* two-layer pseudowollastonite (CaSiO3) (space group C2/c): optB86b-vdW calculated E$_{g}$ 4.84 eV
* SrAl$_{2}$C$_{2}$ (space group No. 164), (0001) plane strained biaxially by +0.5%: M06 calculated E$_{g}$ 1.94 eV
* GeSnO4 (space group P2/c): B1WC calculated E$_{g}$ 3.17 eV
* Rb2AuCl (space group Cmcm), +2.4% uniaxial strain along [010], other dimensions held: HSE06 calculated E$_{g}$ 0.72 eV
* ZnAl$_{2}$SiN$_{4}$ (space group No. 121): DD-RSH-CAM calculated E$_{g}$ 5.44 eV
* rock-salt LaO: HISS+SOC calculated E$_{g}$ 0.00 eV; vs lab value: band gap = 0 eV (NaCl type, metallic, no gap)
* W$_{5}$Mo (space group No. 164): SCAN+rVV10 calculated E$_{g}$ 0.00 eV
* BaCu$_{2}$HfS$_{4}$ (space group No. 23), at the lattice parameters of BaCu$_{2}$HfSe$_{4}$: SCAN calculated E$_{g}$ 1.74 eV
* CaNiAg$_{4}$ (space group No. 187): HSE06 calculated E$_{g}$ 0.00 eV
* LaPtZn (space group P63/mmc): HSE06 calculated E$_{g}$ 0.00 eV
* Ga$_{3}$PAs$_{2}$ (space group No. 36): PBEsol+D3 calculated E$_{g}$ 0.90 eV
* MgCd$_{3}$SeTe$_{3}$ (space group No. 156): r²SCAN50+SOC calculated E$_{g}$ 3.35 eV
* GaAl$_{5}$P$_{6}$ (space group No. 115): r2SCAN calculated E$_{g}$ 1.90 eV
* Al$_{2}$CO (space group No. 115), (001) plane strained biaxially by +1%: HSE06 calculated E$_{g}$ 2.11 eV
* CoMoCu (space group No. 129): PBEsol calculated E$_{g}$ 0.00 eV
* Zn$_{2}$Si$_{2}$P$_{3}$As (space group No. 5): DD-RSH-CAM calculated E$_{g}$ 1.91 eV